Computed values

r²SCAN run on Bi4AuPd5 (space group Immm) finished: enthalpy of formation = -0.16 eV atom⁻¹
GGA-PBEsol run on Sn6Cu5Au (space group P-3m1) finished: enthalpy of formation = -0.11 eV atom⁻¹